First-principles data

Q: What does r2SCAN+rVV10 shifted to the HSE06 gap give for monoclinic CaY2Po4 (P2/m)?
A: The calculated onset above band gap is 1.29 eV, the onset of direct absorption at 10 per μm is 2.35 eV, the direct absorption at 589 nm is 0.18 per μm and the efficiency of an ideal solar cell 0.5 μm thick by direct absorption is 7.6 %.